Simulation summary

clean (100) surface of TiN, dicarbonyl(cyclopentadienyl)(ethyl)ruthenium adsorbed, 1.16 nm² of surface per supercell
functional: transition-state theory on optB88-vdW//r2SCAN+rVV10
remark: not checked against measurements
Arrhenius activation energy of molecular desorption (250 °C): 1.49 eV
log10 of the rate constant of molecular desorption in s⁻¹ (150 °C): 1.7
log10 of the rate constant of molecular desorption in s⁻¹ (250 °C): 5.1
log10 of the rate constant of molecular desorption in s⁻¹ (350 °C): 7.4
log10 of the rate constant of molecular desorption in s⁻¹ (450 °C): 9.1

molybdenum (110) surface with an ordered (2×1) oxygen adlayer in three-fold hollows at half-monolayer coverage, MoO2Cl2 adsorbed on a full inhibitor layer of (dimethylamino)trimethylsilane (bound by SiMe3(NMe2) → SiC3H9* + C2H6N*; 1.1 per nm²), 1.82 nm² of surface per supercell
functional: transition-state theory on optB88-vdW//r2SCAN+rVV10
remark: not checked against measurements; the inhibitors move aside, over an unknown barrier; with estimated vibrations
Arrhenius activation energy of molecular desorption (400 °C): 2.10 eV
log10 of the rate constant of molecular desorption in s⁻¹ (250 °C): -2.4
log10 of the rate constant of molecular desorption in s⁻¹ (400 °C): 2.1
log10 of the rate constant of molecular desorption in s⁻¹ (550 °C): 5.0

a-HfO2 with an OH site density of 6.7 sites/nm², HfCl4 adsorbed on a full inhibitor layer of 1,2-ethanedithiol (bound by ethanedithiol + OH* → C2H5S2* + H2O; 3.3 per nm²), 1.19 nm² of surface per supercell
functional: transition-state theory on optB88-vdW//r2SCAN+rVV10
remark: not checked against measurements; one patch of a glass that a learned potential made; with estimated vibrations
Arrhenius activation energy of molecular desorption (250 °C): 1.19 eV
log10 of the rate constant of molecular desorption in s⁻¹ (150 °C): 4.0
log10 of the rate constant of molecular desorption in s⁻¹ (250 °C): 6.8
log10 of the rate constant of molecular desorption in s⁻¹ (350 °C): 8.6

amorphous SiO2 with 4.1 OH per nm², Si(NCO)4 adsorbed on a full inhibitor layer of (dimethylamino)trimethylsilane (bound by SiMe3(NMe2) + H* → SiC3H9* + C2H7N; 2.8 per nm²), less one molecule per cell,, 1.45 nm² cell
functional: transition-state theory on HSE06-D3(BJ)//r2SCAN+rVV10
remark: not checked against measurements; one patch of a glass that a learned potential made; the slab has a lower form; with estimated vibrations
Arrhenius activation energy of molecular desorption (250 °C): 0.81 eV
log10 of the rate constant of molecular desorption in s⁻¹ (150 °C): 8.1
log10 of the rate constant of molecular desorption in s⁻¹ (250 °C): 10.0
log10 of the rate constant of molecular desorption in s⁻¹ (350 °C): 11.2